Computed values

Formula	Space group	System	Method	Remark	(0/1-) acceptor level above the valence band [eV]	(0/1-) acceptor level below the conduction band [eV]
Sr2InTaO6	P21/c	Sr on In's site	r²SCAN with HSE06 band edges	further charges may be stable	1.13	4.72